Relaxed structures from a DFT study of Ga on Si's site near the interface of amorphous SiO2 on amorphous InGaZnO4

They can include metastable forms and reference structures, such as a clean host or a free molecule. Learned potentials proposed many of the starting structures, and made any amorphous part.

A periodic cell (Ga21In20O150Si34Zn20, charge -1), relaxed in r2SCAN:
245
Lattice="11 0 0 0 11 0 0 0 26.3236" pbc="T T T"
Si 9.457 10.198 0.2
O 6.71 1.751 0.348
O 4.603 10.29 0.315
O 7.804 9.903 0.388
O 1.403 7.519 0.531
O 9.85 0.661 0.631
O 4.595 3.542 0.643
Zn 8.747 2.16 0.66
O 6.378 7.385 0.731
Ga 6.295 10.976 0.704
In 5.169 5.655 0.802
O 1.844 2.409 0.914
O 9.348 6.196 0.911
O 1.956 10.368 0.922
O 10.102 9.076 1.208
Zn 0.202 6.169 1.318
In 8.266 7.882 1.444
Ga 0.974 8.827 1.87
Zn 2.884 3.792 1.983
O 9.03 3.235 2.241
In 1.833 0.948 2.351
O 0.997 4.702 2.355
Zn 4.564 9.38 2.542
O 6.064 10.734 2.512
O 4.226 5.332 2.658
O 2.758 8.445 2.822
Ga 10.664 3.534 2.972
O 0.153 7.378 3.052
O 5.992 2.759 3.183
O 0.733 10.195 3.263
O 8.123 8.5 3.44
O 3.49 10.898 3.378
O 0.455 2 3.549
Zn 7.848 2.45 3.524
O 3.127 2.507 3.501
Ga 5.483 4.428 3.742
Zn 3.676 6.96 3.719
O 6.945 5.527 3.887
Zn 7.414 10.243 3.854
In 5.038 1.131 4.032
Zn 0.794 5.817 4.141
O 5.147 8.206 4.213
Ga 2.285 9.753 4.198
O 8.551 0.785 4.258
O 10.313 4.468 4.596
In 9.914 8.082 4.574
Zn 6.835 7.362 4.661
In 10.618 0.52 4.753
O 2.489 6.107 4.991
Ga 2.525 2.148 5.212
O 6.202 10.833 5.319
O 4.757 4.486 5.443
In 8.329 4.924 5.386
O 1.734 0.487 5.486
O 7.297 3.091 5.605
O 8.536 6.966 5.702
O 2.699 8.939 5.748
O 10.4 9.7 5.703
O 4.234 1.8 5.943
O 0.191 6.947 6.032
Zn 5.073 9.244 5.978
O 1.856 3.512 6.334
Ga 3.192 4.922 6.329
In 7.9 1.158 6.376
O 10.078 1.781 6.383
Zn 10.822 3.577 6.387
Ga 1.907 7.453 6.515
Ga 5.661 3.464 6.733
O 6.21 7.926 7.013
O 9.411 4.774 7.286
In 2.057 10.421 7.309
O 3.035 6.337 7.485
Ga 10.04 6.585 7.473
O 6.141 1.798 7.632
O 6.59 4.889 7.649
Zn 10.055 9.728 7.597
O 4.274 10.11 7.603
O 8.188 10.494 7.592
Ga 4.512 0.936 7.684
O 4.014 3.845 7.902
Ga 7.522 8.805 7.926
O 9.212 8.04 8.25
O 1.545 8.548 8.156
O 2.754 1.216 8.281
Zn 10.33 1.571 8.393
Ga 2.37 2.998 8.432
Zn 5.665 6.593 8.378
O 0.315 10.912 8.447
O 8.489 2.22 8.505
Ga 7.961 4.028 8.607
O 0.386 6.093 8.741
O 0.527 3.193 8.758
Ga 6.839 1.472 9.427
In 2.29 6.935 9.411
O 4.347 7.626 9.517
O 5.057 0.699 9.72
Ga 10.776 4.64 9.662
O 6.874 9.066 9.658
Zn 4.825 4.087 9.829
In 4.793 9.598 9.773
O 6.615 3.308 9.934
O 8.948 4.897 9.935
Zn 0.918 9.642 9.99
O 3.11 3.043 10.236
O 6.299 6.119 10.419
O 3.505 5.548 10.591
O 2.845 10.114 10.743
O 7.68 0.727 10.893
In 3.15 1.126 10.945
In 8.377 9.682 10.93
O 10.328 10.372 10.864
O 1.39 8.007 11.068
Ga 7.942 5.868 11.209
O 0.551 4.986 11.311
Ga 4.795 6.74 11.316
O 9.791 2.553 11.422
Zn 2.375 4.268 11.536
O 8.989 7.311 11.656
Ga 10.602 0.936 11.835
In 7.76 2.697 11.813
O 1.301 1.627 11.965
O 4.789 8.526 12.035
In 0.157 6.923 12.332
O 5.735 2.553 12.361
Zn 10.592 3.868 12.618
O 7.638 4.676 12.59
In 2.725 8.963 12.722
O 7.624 9.511 12.869
O 3.631 1.13 13.032
O 4.601 5.75 13.075
O 9.951 0.097 13.407
O 2.223 6.905 13.376
Si 5.128 1.562 13.529
O 2.481 4.209 13.464
Zn 8.538 7.9 13.538
Ga 5.794 9.225 13.513
O 5.965 0.169 13.638
O 10.292 5.526 13.655
O 10.435 8.421 13.655
O 1.394 10.188 13.749
Zn 7.938 0.257 13.765
In 5.975 4.239 13.896
Si 3.148 5.663 13.894
In 1.949 2.068 13.988
O 8.26 2.156 14.038
O 10.905 2.716 14.134
Si 10.855 9.912 14.119
O 6.638 7.725 14.334
O 4.131 9.277 14.507
O 5.102 2.551 14.782
Si 9.526 2.588 14.989
Si 9.81 5.512 15.199
O 8.671 6.685 15.366
O 6.409 5.294 15.54
O 3.46 5.7 15.481
O 9.184 4.07 15.568
Si 7.016 6.744 15.582
O 10.364 10.025 15.672
O 2.187 2.131 15.963
O 0.062 5.846 16.146
Si 4.114 9.783 16.067
O 9.816 1.569 16.206
O 5.434 10.692 16.275
O 2.812 10.632 16.462
O 7.933 10.875 16.451
Si 9.55 0.032 16.637
Si 3.615 5.192 17.023
O 6.67 7.463 16.979
Si 2.543 1.106 17.128
O 4.428 3.821 17.084
O 4.256 8.556 17.095
Si 6.556 0.297 17.25
O 6.348 1.891 17.442
O 2.107 5.039 17.615
Si 0.587 5.587 17.648
Si 5.303 7.58 17.847
O 3.832 1.52 18.041
Si 5.004 2.645 18.006
O 4.486 6.2 17.953
O 10.006 10.718 18.143
O 1.313 0.979 18.158
O 10.57 4.557 18.383
O 0.561 7.018 18.406
O 6.55 10.622 18.717
Si 10.98 0.709 18.993
O 10.073 2.037 19.151
O 5.834 8.155 19.267
O 5.395 3.261 19.463
Si 10.362 3.541 19.63
O 2.648 8.004 19.719
Si 1.16 7.368 19.861
Si 5.897 9.683 19.855
O 4.335 10.032 20.139
O 3.165 4.229 20.322
O 0.38 0.08 20.411
O 0.723 3.464 20.467
O 9.118 4.001 20.577
O 0.233 8.468 20.601
Si 4.697 3.987 20.738
O 1.217 6.016 20.728
Si 3.433 8.882 20.843
Si 1.769 4.528 21.073
O 5.324 5.427 21.136
O 6.686 9.854 21.243
Si 0.72 9.824 21.359
O 4.38 7.892 21.697
O 2.299 9.659 21.7
O 4.833 3.004 22.02
O 6.966 7.177 22.069
Si 8.806 3.909 22.157
Si 5.39 6.691 22.153
O 7.377 3.254 22.497
O 1.902 4.322 22.621
O 10.957 10.055 22.745
O 6.168 0.898 22.827
O 8.849 5.418 22.788
Si 6.782 10.401 22.781
O 9.973 3.065 22.911
O 9.309 8.067 22.943
Si 6.021 2.487 22.975
Si 8.21 6.896 23.047
O 8.378 10.555 23.062
Si 9.601 9.585 23.454
O 5.1 6.375 23.695
O 6.099 9.504 23.923
Ga 1.715 4.992 24.247
O 1.962 6.749 24.396
O 5.672 2.837 24.519
Si 10.427 3.188 24.465
O 7.772 6.836 24.627
O 10.914 4.713 24.834
O 0.549 2.103 24.87
In 5.777 7.823 25.019
O 9.85 9.69 25.039
O 2.775 9.142 25.146
O 2.614 3.713 25.185
O 2.887 0.921 25.331
O 9.042 3.147 25.343
Si 2.01 2.296 25.611
In 8.647 5.205 25.612
Si 2.5 7.593 25.625
Si 3.067 10.463 26.043
Si 5.889 3.083 26.098
O 3.963 7.074 26.16
O 6.794 4.455 26.314

A periodic cell (Ga21In20O150Si34Zn20, charge +1), relaxed in r2SCAN:
245
Lattice="11 0 0 0 11 0 0 0 26.3236" pbc="T T T"
O 4.349 7.299 0.011
O 6.925 4.507 0.089
Si 9.283 10.113 0.135
O 7.595 9.974 0.163
O 4.664 10.223 0.23
O 6.657 1.874 0.405
Zn 0.548 5.748 0.438
O 4.624 3.798 0.53
O 9.689 0.574 0.586
Zn 8.784 2.19 0.604
Ga 6.238 0.132 0.731
O 2.162 2.388 0.738
O 1.56 7.471 0.669
O 9.627 5.999 0.934
O 2.002 10.308 0.893
In 5.468 5.804 0.973
O 6.756 7.438 1.138
O 9.992 9.062 1.181
Zn 3.014 3.837 1.913
In 8.729 7.524 1.914
Ga 0.918 8.772 1.894
In 1.874 0.973 2.229
O 9.06 3.233 2.205
O 1.095 4.711 2.152
O 6.067 10.801 2.519
Zn 4.594 9.393 2.635
O 4.332 5.404 2.699
Ga 10.719 3.622 2.851
O 2.734 8.463 2.895
O 10.934 7.496 3.093
O 6.027 2.851 3.179
O 0.722 10.243 3.216
O 3.505 10.942 3.341
O 0.47 2.035 3.379
O 3.169 2.553 3.448
Zn 7.879 2.486 3.492
Zn 3.705 6.993 3.749
O 8.185 8.547 3.678
Ga 5.572 4.515 3.801
Zn 0.853 5.929 3.8
O 7.037 5.635 3.926
Zn 7.421 10.284 3.852
In 5.044 1.21 4
Ga 2.267 9.832 4.18
O 8.565 0.83 4.266
O 5.166 8.247 4.257
O 10.394 4.551 4.492
In 10.657 0.614 4.686
In 9.976 8.198 4.808
O 2.417 6.158 4.934
Zn 6.859 7.421 4.857
Ga 2.575 2.224 5.167
O 6.196 10.899 5.293
O 1.764 0.579 5.435
In 8.434 4.952 5.372
O 4.787 4.603 5.466
O 7.313 3.166 5.596
O 2.673 9.024 5.748
O 10.55 9.863 5.813
O 4.278 1.895 5.925
O 8.602 6.97 5.875
Zn 5.051 9.319 5.966
O 0.194 7.036 6.132
O 10.117 1.885 6.335
O 1.89 3.565 6.294
Zn 10.896 3.686 6.302
Ga 3.168 4.996 6.279
In 7.915 1.233 6.365
Ga 1.907 7.524 6.499
Ga 5.658 3.525 6.743
O 6.232 7.957 6.95
O 9.469 4.781 7.296
In 2.032 10.502 7.272
O 3.028 6.403 7.444
Ga 10.004 6.643 7.52
O 6.161 1.849 7.631
O 4.287 10.158 7.572
O 8.16 10.544 7.558
Ga 4.538 0.98 7.662
O 6.604 4.92 7.687
Zn 10.035 9.849 7.676
O 4.029 3.922 7.907
Ga 7.52 8.846 7.912
O 1.581 8.651 8.209
O 2.781 1.268 8.253
Zn 10.383 1.694 8.335
O 9.22 8.141 8.313
Ga 2.422 3.054 8.446
Zn 5.664 6.614 8.353
O 0.332 0.027 8.484
O 8.521 2.235 8.482
Ga 7.986 4.042 8.602
O 0.586 3.261 8.764
O 0.367 6.177 8.789
Ga 6.862 1.456 9.421
In 2.293 6.97 9.396
O 4.364 7.635 9.485
O 6.854 9.066 9.634
O 5.08 0.705 9.705
Ga 10.788 4.687 9.659
Zn 4.877 4.134 9.829
In 4.779 9.611 9.752
O 6.656 3.287 9.947
O 8.953 4.926 9.933
Zn 0.94 9.637 9.96
O 3.169 3.062 10.247
O 6.256 6.071 10.427
O 3.465 5.585 10.579
O 2.847 10.123 10.724
O 10.332 10.33 10.818
O 7.715 0.693 10.89
In 3.149 1.134 10.917
In 8.395 9.568 10.918
O 1.385 8.028 11.086
Ga 7.917 5.869 11.204
O 0.544 4.987 11.324
Ga 4.768 6.744 11.316
O 9.797 2.544 11.39
Zn 2.379 4.277 11.525
O 8.939 7.338 11.651
Ga 10.591 0.911 11.78
In 7.775 2.7 11.809
O 1.286 1.61 11.928
O 4.764 8.516 12.035
O 5.745 2.527 12.371
In 0.162 6.915 12.35
Zn 10.602 3.851 12.612
O 7.624 4.675 12.585
In 2.7 8.964 12.726
O 7.586 9.482 12.854
O 3.618 1.105 13.009
O 4.566 5.727 13.064
O 9.912 0.068 13.342
O 2.194 6.886 13.379
Si 5.106 1.528 13.517
O 2.445 4.182 13.453
Ga 5.747 9.197 13.535
O 10.242 5.516 13.628
Zn 8.514 7.89 13.573
O 5.942 0.14 13.654
Zn 7.916 0.231 13.689
O 10.408 8.414 13.653
O 1.356 10.207 13.733
In 5.963 4.257 13.875
Si 3.114 5.635 13.894
In 1.907 2.021 13.957
O 8.22 2.118 13.993
O 10.86 2.682 14.12
Si 10.82 9.913 14.108
O 6.622 7.726 14.362
O 4.073 9.242 14.503
O 5.074 2.561 14.742
Si 9.47 2.563 14.966
Si 9.77 5.476 15.179
O 8.649 6.669 15.369
O 9.099 4.047 15.511
O 6.375 5.287 15.537
O 3.438 5.661 15.474
Si 6.994 6.732 15.613
O 10.321 10.046 15.652
O 2.167 2.045 15.927
O 0.039 5.736 16.118
Si 4.045 9.713 16.082
O 9.723 1.559 16.196
O 5.368 10.62 16.267
O 2.732 10.543 16.492
O 7.876 10.798 16.453
Si 9.483 0.019 16.636
Si 3.591 5.137 17.012
O 6.643 7.429 17.016
Si 2.473 1.033 17.126
O 4.395 3.757 17.053
O 4.21 8.472 17.084
Si 6.496 0.216 17.243
O 6.294 1.816 17.377
O 2.087 4.98 17.605
Si 0.566 5.527 17.629
Si 5.258 7.524 17.871
O 3.778 1.446 18.009
Si 4.957 2.559 17.959
O 4.465 6.128 17.955
O 1.23 0.993 18.149
O 9.932 10.742 18.148
O 0.523 6.994 18.315
O 10.576 4.515 18.416
O 6.457 10.572 18.724
Si 10.909 0.716 19.015
O 10.023 2.05 19.246
O 5.75 8.113 19.3
O 5.361 3.127 19.423
O 2.572 8.054 19.634
Si 10.347 3.559 19.705
Si 1.113 7.358 19.768
Si 5.829 9.641 19.887
O 4.281 9.986 20.234
O 0.315 0.033 20.406
O 3.137 4.087 20.381
O 0.144 8.403 20.536
O 0.693 3.448 20.571
O 1.253 5.988 20.598
Si 4.707 3.917 20.667
O 9.154 4.137 20.658
Si 3.325 8.833 20.849
O 5.299 5.412 20.868
Si 1.76 4.53 21.09
Si 0.611 9.748 21.327
O 6.639 9.82 21.265
O 4.143 7.737 21.719
O 2.179 9.585 21.71
O 4.933 3.067 22.031
Si 5.126 6.492 22.073
Si 8.834 3.951 22.231
O 6.632 7.067 22.273
O 7.524 3.044 22.439
O 1.852 4.575 22.674
O 10.817 9.922 22.704
Si 6.698 10.384 22.8
O 6.048 0.868 22.896
O 9.016 8.035 22.926
Si 6.103 2.471 22.967
O 10.13 3.323 22.968
O 8.585 5.391 23.004
O 8.287 10.584 23.099
Si 7.924 6.885 23.18
O 4.625 5.765 23.421
Si 9.452 9.524 23.425
Ga 3.081 4.941 23.929
O 6.026 9.408 23.886
O 5.869 2.968 24.497
Si 10.551 3.356 24.533
O 3.11 3.313 24.756
O 7.564 6.883 24.783
O 0.684 2.259 24.862
O 9.73 9.552 25.012
O 10.854 4.863 25.105
O 2.33 6.149 25.081
O 2.866 0.698 25.161
O 2.811 8.949 25.152
O 9.109 3.12 25.308
Si 2.215 2.183 25.43
In 8.704 5.247 25.596
In 6.207 8.394 25.624
Si 2.769 7.47 25.856
Si 3.079 10.322 25.981
Si 5.945 3.221 26.079

A periodic cell (Ga21In20O150Si34Zn20, net moment 1 μB), relaxed in r2SCAN:
245
Lattice="11 0 0 0 11 0 0 0 26.3236" pbc="T T T"
O 6.941 4.499 0.121
O 4.384 7.303 0.061
Si 9.308 10.105 0.136
O 7.61 9.971 0.161
O 4.63 10.229 0.293
O 6.656 1.864 0.399
Zn 0.579 5.727 0.418
Zn 8.813 2.164 0.537
O 9.721 0.552 0.609
O 4.643 3.801 0.574
Ga 6.242 0.121 0.732
O 2.109 2.366 0.716
O 1.584 7.454 0.709
O 1.966 10.28 0.886
In 5.499 5.797 1.016
O 9.668 5.98 0.982
O 6.817 7.414 1.146
O 10.013 9.031 1.157
Zn 3.027 3.827 1.848
Ga 0.918 8.776 1.907
In 8.778 7.515 1.958
In 1.829 0.962 2.201
O 9.149 3.172 2.169
O 1.125 4.708 2.166
O 6.072 10.827 2.526
Zn 4.551 9.425 2.606
O 4.351 5.428 2.727
Ga 10.757 3.621 2.875
O 2.676 8.488 2.929
O 10.909 7.516 3.126
O 6.091 2.881 3.217
O 0.695 10.294 3.212
O 3.471 10.963 3.317
Zn 7.919 2.414 3.379
O 3.231 2.581 3.387
O 0.586 2.096 3.532
Zn 3.692 7.018 3.738
O 8.192 8.56 3.719
Ga 5.577 4.531 3.828
Zn 0.855 5.948 3.783
In 5.021 1.246 3.942
O 7.055 5.646 3.933
Zn 7.371 10.282 3.914
O 5.16 8.276 4.206
Ga 2.236 9.875 4.208
O 8.556 0.824 4.279
O 10.378 4.57 4.496
In 10.638 0.612 4.732
Zn 6.839 7.429 4.841
O 2.403 6.186 4.934
In 9.964 8.197 4.864
Ga 2.486 2.26 5.044
O 6.107 10.959 5.317
O 1.797 0.58 5.441
In 8.433 4.954 5.371
O 4.799 4.676 5.492
O 7.261 3.212 5.729
O 4.242 1.982 5.845
O 2.712 9.031 5.757
O 10.728 9.82 5.828
O 8.59 6.974 5.941
Zn 4.992 9.307 5.937
O 1.865 3.572 6.241
O 0.181 7.01 6.176
O 10.067 1.908 6.336
Zn 10.876 3.688 6.318
Ga 3.142 5.004 6.261
In 7.86 1.269 6.386
Ga 1.894 7.54 6.5
Ga 5.627 3.557 6.772
O 6.195 7.952 6.913
O 9.413 4.766 7.324
O 8.26 10.442 7.263
In 2.011 10.502 7.282
Ga 4.507 0.983 7.417
O 2.998 6.397 7.449
Ga 9.982 6.63 7.562
O 4.301 10.179 7.599
O 6.076 1.839 7.744
Zn 10.092 9.821 7.678
O 6.524 4.913 7.815
Ga 7.523 8.856 7.798
O 3.972 3.921 7.878
O 1.563 8.636 8.203
O 2.845 1.256 8.257
Zn 10.334 1.68 8.323
Ga 2.393 3.026 8.417
Zn 5.658 6.664 8.358
O 9.19 8.142 8.383
O 0.347 0.054 8.469
O 8.442 2.183 8.545
Ga 7.971 4.016 8.601
O 0.562 3.25 8.711
O 0.325 6.151 8.84
In 2.28 6.955 9.393
O 4.346 7.685 9.479
O 6.871 9.266 9.495
Ga 6.776 1.475 9.593
Zn 4.834 4.133 9.742
Ga 10.798 4.628 9.711
In 4.777 9.657 9.746
O 5.109 0.688 10.028
O 6.599 3.326 10.048
O 8.945 4.856 9.969
Zn 0.96 9.634 9.968
O 3.117 3.067 10.227
O 6.356 6.298 10.405
O 3.571 5.577 10.537
O 2.818 10.111 10.741
O 10.277 10.285 10.724
In 8.46 9.332 10.791
In 3.132 1.13 10.865
O 7.791 0.837 11.077
O 1.419 7.997 11.098
Ga 7.963 5.921 11.165
O 0.645 4.982 11.312
Ga 4.803 6.805 11.275
O 9.931 2.641 11.365
Ga 10.502 0.895 11.624
Zn 2.509 4.303 11.561
O 9.049 7.328 11.612
In 7.912 2.886 11.805
O 1.254 1.44 11.89
O 4.763 8.543 12.04
In 0.213 6.877 12.353
O 5.758 2.642 12.515
O 7.604 4.809 12.588
Zn 10.938 3.779 12.688
In 2.709 8.983 12.709
O 7.54 9.393 12.679
O 3.628 1.095 12.985
Zn 7.897 0.294 13.14
O 4.565 5.835 13.064
O 9.923 0.066 13.252
Si 5.1 1.48 13.501
O 2.427 4.303 13.451
O 2.194 6.992 13.455
Ga 5.774 9.199 13.52
O 5.971 0.137 13.624
O 10.296 5.464 13.602
Zn 8.532 7.925 13.557
O 10.435 8.415 13.614
In 5.963 4.416 13.844
O 1.339 10.248 13.828
O 8.255 2.128 13.868
Si 3.107 5.713 13.908
In 1.738 1.462 13.959
Si 10.757 9.921 14.08
O 10.918 2.583 14.182
O 6.68 7.827 14.471
O 4.076 9.288 14.498
O 5.165 2.599 14.695
Si 9.453 2.517 14.91
Si 9.801 5.433 15.142
O 8.698 6.645 15.338
O 9.106 4.012 15.45
O 6.391 5.334 15.548
O 3.489 5.708 15.482
O 10.216 10.034 15.604
Si 7.061 6.761 15.657
O 2.4 1.881 15.792
O 0.063 5.673 16.097
Si 4.072 9.686 16.095
O 9.604 1.526 16.167
O 5.324 10.689 16.279
O 2.738 10.428 16.617
O 7.827 10.718 16.61
Si 9.416 10.991 16.637
O 4.402 3.738 17.008
Si 3.625 5.146 17.005
O 4.342 8.417 17.033
Si 2.527 0.984 17.112
O 6.762 7.365 17.117
Si 6.45 0.223 17.302
O 6.288 1.834 17.402
O 2.121 4.987 17.596
Si 0.585 5.497 17.613
Si 5.337 7.486 17.902
O 1.215 1.085 18.037
O 3.779 1.447 18.043
Si 4.947 2.573 17.977
O 4.52 6.098 17.973
O 9.993 10.722 18.11
O 0.504 6.973 18.277
O 10.614 4.471 18.402
O 6.327 10.613 18.791
Si 10.954 0.717 18.959
O 10.043 2.021 19.248
O 5.747 8.115 19.338
O 5.324 3.173 19.428
O 2.529 8.005 19.647
Si 10.371 3.532 19.704
Si 1.05 7.339 19.748
Si 5.758 9.639 19.942
O 0.443 0.019 20.317
O 4.202 9.938 20.28
O 3.128 4.185 20.408
O 0.08 8.413 20.479
O 0.71 3.431 20.582
O 9.15 4.102 20.623
O 1.14 5.979 20.59
Si 4.689 3.951 20.692
O 5.346 5.413 20.912
Si 3.266 8.766 20.884
Si 1.727 4.561 21.123
Si 0.577 9.739 21.285
O 6.564 9.831 21.319
O 4.101 7.686 21.745
O 2.11 9.488 21.755
O 4.904 3.067 22.036
Si 5.114 6.474 22.128
Si 8.817 3.951 22.2
O 6.594 7.107 22.346
O 7.498 3.052 22.418
O 10.724 9.993 22.611
O 1.821 4.627 22.694
O 6.006 0.888 22.938
O 10.114 3.331 22.939
O 8.577 5.41 22.918
O 8.998 8.056 22.919
Si 6.638 10.398 22.854
Si 6.081 2.494 22.983
O 8.227 10.593 23.142
Si 7.93 6.882 23.181
Si 9.419 9.55 23.415
O 4.607 5.729 23.457
Ga 3.06 4.883 23.962
O 5.969 9.435 23.954
O 5.873 3.008 24.508
Si 10.528 3.36 24.51
O 3.107 3.248 24.738
O 0.646 2.243 24.838
O 7.611 6.86 24.793
O 9.751 9.577 24.992
O 10.846 4.854 25.1
O 2.821 0.653 25.154
O 2.371 6.085 25.175
O 2.827 8.906 25.174
O 9.07 3.12 25.253
Si 2.182 2.156 25.399
In 6.252 8.361 25.646
In 8.73 5.235 25.656
Si 2.798 7.437 25.904
Si 3.061 10.295 25.991
Si 5.944 3.228 26.099

A periodic cell (Ga21In20O150Si34Zn20, charge -1), relaxed in r2SCAN:
245
Lattice="11 0 0 0 11 0 0 0 26.3236" pbc="T T T"
Si 2.692 7.4 0.002
O 6.559 4.314 0.067
O 7.585 9.704 0.115
Si 9.234 10.018 0.123
O 6.584 1.66 0.364
O 4.356 3.399 0.514
O 6.668 6.978 0.472
Zn 8.658 2.132 0.568
O 1.194 7.306 0.648
Ga 6.193 10.863 0.588
O 9.503 0.476 0.664
O 1.895 2.075 0.714
Zn 0.245 5.532 0.665
In 4.977 5.663 0.725
O 9.38 5.881 0.827
O 2.706 10.159 1.045
O 3.932 7.559 1.07
O 9.857 8.879 1.131
In 8.402 7.419 1.726
Zn 2.813 3.556 1.878
Ga 0.505 8.399 2.094
O 8.932 3.071 2.238
O 0.92 4.505 2.223
In 1.822 0.688 2.251
O 5.734 10.528 2.323
Zn 4.145 9.132 2.401
O 4.089 5.134 2.594
Ga 10.577 3.387 2.927
O 5.828 2.579 3.149
O 10.467 7.154 3.101
O 2.083 8.094 3.138
O 0.518 10.124 3.062
O 3.019 2.241 3.388
Zn 7.686 2.306 3.44
O 0.422 1.866 3.484
O 7.872 8.392 3.461
O 3.305 10.568 3.537
Zn 3.431 6.744 3.647
Ga 5.36 4.274 3.671
O 6.834 5.38 3.73
Zn 7.123 10.13 3.71
Zn 0.587 5.758 3.948
In 4.821 0.943 3.96
O 8.351 0.619 4.177
O 4.856 8.01 4.162
Ga 1.924 9.603 4.29
O 10.199 4.35 4.529
In 10.425 0.426 4.629
Zn 6.538 7.193 4.565
In 9.573 7.971 4.796
O 2.218 5.928 4.963
Ga 2.317 1.98 5.113
O 6.004 10.69 5.237
In 8.219 4.82 5.29
O 4.614 4.405 5.379
O 1.516 0.332 5.462
O 7.152 3.022 5.554
O 10.443 9.589 5.626
O 8.137 6.832 5.7
O 2.537 8.815 5.819
O 4.032 1.673 5.86
Zn 4.833 9.109 5.919
O 10.959 6.847 6.103
In 7.724 1.062 6.292
O 9.901 1.685 6.284
O 1.7 3.35 6.272
Zn 10.684 3.476 6.324
Ga 3.016 4.788 6.274
Ga 1.71 7.315 6.502
Ga 5.539 3.424 6.688
O 6.013 7.914 7.059
O 9.277 4.683 7.236
In 1.926 10.309 7.323
O 8.142 10.355 7.384
O 2.856 6.205 7.454
Zn 9.991 9.596 7.531
Ga 4.349 0.879 7.586
O 5.986 1.729 7.565
O 6.444 4.828 7.634
Ga 9.967 6.425 7.627
O 4.148 10.05 7.597
O 3.868 3.733 7.836
Ga 7.4 8.746 7.885
O 9.083 7.937 8.201
O 1.375 8.444 8.194
O 2.618 1.119 8.262
Zn 10.171 1.471 8.305
O 8.341 2.16 8.444
Ga 2.226 2.891 8.4
Zn 5.59 6.536 8.376
O 0.164 10.82 8.431
Ga 7.867 3.989 8.55
O 0.388 3.07 8.748
O 0.314 5.941 8.822
Ga 6.677 1.484 9.388
In 2.22 6.869 9.411
O 4.265 7.595 9.514
O 6.832 9.164 9.62
O 4.944 0.692 9.724
In 4.715 9.581 9.737
Zn 4.689 4.03 9.757
Ga 10.711 4.476 9.76
O 6.499 3.314 9.889
O 8.877 4.839 9.897
Zn 0.83 9.613 10.018
O 2.977 3.011 10.2
O 6.329 6.208 10.398
O 3.507 5.5 10.594
O 7.601 0.798 10.832
O 2.782 10.112 10.768
In 8.324 9.812 10.891
O 10.302 10.433 10.937
In 3.11 1.121 10.991
O 1.361 7.987 11.066
Ga 7.956 5.896 11.182
Ga 4.794 6.739 11.292
O 0.513 4.958 11.363
O 9.782 2.58 11.455
Zn 2.341 4.247 11.559
In 7.732 2.725 11.749
O 9.039 7.294 11.676
Ga 10.615 0.979 11.93
O 4.808 8.557 11.995
O 1.308 1.663 12.054
O 5.735 2.648 12.37
In 0.162 6.955 12.377
O 7.704 4.69 12.568
Zn 10.49 3.94 12.686
In 2.75 8.988 12.72
O 7.675 9.597 12.852
O 3.647 1.209 13.069
O 4.655 5.801 13.067
O 2.27 6.948 13.364
Ga 5.852 9.282 13.44
O 9.988 0.148 13.52
Si 5.157 1.631 13.531
O 2.545 4.261 13.487
Zn 8.576 7.975 13.507
O 6.019 0.251 13.576
O 10.454 8.475 13.745
O 10.377 5.596 13.76
O 1.439 10.196 13.784
Zn 7.977 0.324 13.903
In 6.047 4.289 13.908
Si 3.208 5.721 13.89
In 1.985 2.17 14.063
O 8.305 2.245 14.114
O 10.938 2.808 14.16
Si 10.909 9.958 14.212
O 6.703 7.786 14.298
O 4.238 9.348 14.475
O 5.161 2.6 14.803
Si 9.578 2.697 15.045
Si 9.872 5.616 15.296
O 8.723 6.776 15.411
O 6.46 5.381 15.533
O 3.512 5.812 15.478
O 9.244 4.172 15.649
Si 7.072 6.83 15.57
O 10.514 10.143 15.8
Si 4.264 9.927 16.004
O 2.169 2.269 16.059
O 5.584 10.849 16.191
O 9.963 1.724 16.27
O 0.086 5.971 16.284
O 2.986 10.824 16.331
O 8.073 0.068 16.378
Si 9.686 0.199 16.706
Si 3.692 5.335 17.024
O 6.728 7.574 16.953
Si 2.665 1.205 17.139
O 4.52 3.973 17.077
O 4.376 8.754 17.094
Si 6.681 0.474 17.178
O 6.44 2.055 17.47
O 2.202 5.163 17.652
Si 0.731 5.831 17.752
Si 5.384 7.74 17.843
O 4.536 6.375 17.95
Si 5.094 2.819 18.03
O 3.939 1.675 18.052
O 1.535 0.799 18.216
O 10.045 0.026 18.268
O 0.884 7.34 18.334
O 6.749 10.727 18.591
O 10.747 4.964 18.708
Si 0.188 0.891 19.065
O 10.659 2.401 19.137
O 5.956 8.307 19.253
O 5.436 3.517 19.473
O 2.954 8.412 19.661
Si 1.485 7.732 19.777
Si 6.193 9.833 19.8
Si 10.591 3.826 19.852
O 4.716 10.307 20.271
O 3.204 4.298 20.524
O 0.525 8.79 20.534
O 0.464 0.369 20.564
O 1.596 6.402 20.649
O 9.171 3.885 20.658
Si 4.777 4.17 20.819
Si 3.71 9.195 20.875
O 0.728 3.993 20.98
O 7.188 10.014 21.041
Si 1.964 4.983 21.304
O 5.282 5.616 21.355
Si 0.972 10.088 21.407
O 2.567 10.016 21.675
O 4.515 8.131 21.781
O 5.035 3.127 22.022
O 7.08 7.279 22.016
Si 8.965 4.115 22.242
Si 5.497 6.936 22.3
O 9.145 5.697 22.537
Si 7.245 10.642 22.549
O 6.576 1.117 22.561
O 9.436 8.329 22.706
O 7.515 3.619 22.78
O 2.265 5.261 22.841
Si 8.421 7.099 22.883
O 0.315 10.109 22.87
O 8.824 10.901 22.868
Si 6.222 2.62 22.968
O 10.122 3.384 23.112
Si 9.836 9.755 23.38
O 6.619 9.673 23.63
O 5.31 6.806 23.906
O 5.703 2.711 24.497
Ga 2.26 4.697 24.516
O 8.077 7.015 24.48
O 2.746 2.974 24.642
Si 10.536 3.31 24.668
O 0.356 1.939 24.929
O 9.835 9.672 24.986
O 2.59 0.376 25.061
In 6.313 8.273 25.065
O 0.456 4.603 25.175
O 2.779 8.638 25.262
Si 1.931 1.835 25.413
O 9.143 3.426 25.508
In 8.144 5.335 25.652
O 3.042 5.89 25.737
Si 3.232 10.109 25.842
O 4.888 10.063 25.849
Si 5.709 2.94 26.095
